Compound & System & Method & Remark & Reactive adsorption energy from the gas (negative if exothermic) [eV] \\
\hline
adsorbed SiH$_{2}$I$_{2}$ on a bare β-Si$_{3}$N$_{4}$ (0001) surface & coverage 0.67 per nm², reacted: split into SiH2I (on N and Si) and I (on Si), 1 I-Si bond opened & ωB97M-V//r2SCAN+rVV10 & not checked against measurements; the surface is metastable, as it has a lower form; other products may be lower & -4.00 \\
Ta(NMe2)5 adsorbed on bare GaN(10-10) & coverage 0.55 per nm², reacted: split into TaC8H24N4 (on Ga and N) and C2H6N (on Ga), 1 Ta-N bond opened & r2SCAN+rVV10 & not checked against measurements; other products may be lower & -2.68 \\
MeOH adsorbed on bare amorphous HfO2 & coverage 0.84 per nm², reacted: split into CH3O (on Hf) and H (on O), 1 O-H bond opened & HSE06-D3//r2SCAN+rVV10 & not checked against measurements; one small patch, and a learned potential made the glass; other products may be lower & -2.30 \\
CF$_{2}$ adsorbed on InP(100)-(2×2), ending in P dimers with one H each & coverage 0.72 per nm², reacted: its C on 2 P, inserted into a surface bond, and in the surface 1 P-P bond opened & r2SCAN+rVV10 & not checked against measurements; other products may be lower & -2.28 \\
GaMe3 adsorbed on α-cristobalite SiO2(101) with 4.9 Cl per nm² & coverage 0.61 per nm², reacted: split into GaC2H6Cl (with Cl from the surface, unbound) and CH3 (on Si), 1 Ga-C bond opened & r2SCAN+rVV10 & not checked against measurements; other products may be lower & -1.21 \\
F$_{2}$/fluorinated rutile-TiO$_{2}$(110) (F_t 5.2 nm⁻², F_br 5.2 nm⁻²) & coverage 0.87 per nm², reacted: split into 2 × F (on Ti), 1 F-F bond opened & HSE06-D3//r2SCAN+rVV10 & not checked against measurements; depends on the slab's thickness; the surface is metastable, as it has a lower form; other products may be lower & 0.51 \\
InMe3 adsorbed on AlN(0001), with three F for every four top Al atoms & coverage 1.00 per nm², reacted: split into InC2H6 (on Al and F) and CH3 (on Al), 1 In-C bond opened & rev-vdW-DF2//r2SCAN+rVV10 & not checked against measurements; the slab has an unscreened polarization field; other products may be lower & -2.86 \\
Hf(NEtMe)4 adsorbed on Ge(100)-(2×1), with one OH and one H on each dimer, and every OH on the same side of the row & coverage 0.39 per nm², reacted: HfC12H33N4 (with H from the surface, on O) & rev-vdW-DF2//r2SCAN+rVV10 & not checked against measurements; other products may be lower & -2.21 \\
H$_{2}$O$_{2}$/hexagonal La$_{2}$O$_{3}$(0001) (clean) & coverage 0.83 per nm², reacted: split into 2 × OH (on La), 1 O-O bond opened & HSE06-D3//r2SCAN+rVV10 & other products may be lower & -1.73 \\
HBr-adsorbed slab of hydroxylated tetragonal SrTiO$_{3}$(001), SrO-ended, with 3.3/nm² OH bridging pairs of Sr and 3.3/nm² lattice OH & coverage 0.83 per nm², reacted: split into Br (on Sr) and H (on O), 1 Br-H bond opened & RPBE-D3//r2SCAN+rVV10 & not checked against measurements; the real surface's reconstruction is left out; the surface is metastable, as it has a lower form; other products may be lower & -2.13 \\
BCl$_{3}$/fluorinated rutile-GeO$_{2}$(110) (F_t 5.6 nm⁻², F_br 5.6 nm⁻²) & coverage 0.93 per nm², reacted: split into BFCl2 (with F from the surface, unbound) and Cl (on Ge), 1 B-Cl bond opened & HSE06-D3//r2SCAN+rVV10 & not checked against measurements; depends on the slab's thickness; other products may be lower & -0.85 \\
Ni(100) with adsorbed CF$_{2}$ and no other surface species or termination layer & coverage 1.04 per nm², reacted: split into CF (on Ni) and F (on Ni), 1 C-F bond opened & r2SCAN+rVV10 & this method missed its lab check; other products may be lower & -4.63 \\
ZnEt2 adsorbed on bare monoclinic WO3(001) & coverage 0.92 per nm², reacted: split into ZnC2H5 (on O) and C2H5 (on O), 1 Zn-C bond opened & rev-vdW-DF2//r2SCAN+rVV10 & not checked against measurements; electrons probably enter the slab's conduction band, so it's sensitive to the cell and method; other products may be lower & -1.75 \\
SF$_{6}$ on a Si$_{0.5}$Ge$_{0.5}$(100) slab with Si-bound OH and Ge-bound H on each dimer, on alternating sides of the row & coverage 0.82 per nm², reacted: split into SF4 (unbound) and 2 × F (on Si), 2 S-F bonds opened & r2SCAN+rVV10 & not checked against measurements; one random arrangement of the alloy; other products may be lower & -3.32 \\
GaMe3 adsorbed on bare amorphous Al2O3 & coverage 0.90 per nm², reacted: split into GaC2H6 (on O) and CH3 (on Al), 1 Ga-C bond opened & HSE06-D3//r2SCAN+rVV10 & not checked against measurements; one small patch, and a learned potential made the glass; other products may be lower & -2.37 \\
acetic acid molecule adsorbed on the bare (110) surface of IrO$_{2}$ & coverage 0.83 per nm², reacted: split into C2H3O2 (on Ir) and H (on O), 1 O-H bond opened & r2SCAN+rVV10 & this method missed its lab check; the thin slab distorts; other products may be lower & -3.93 \\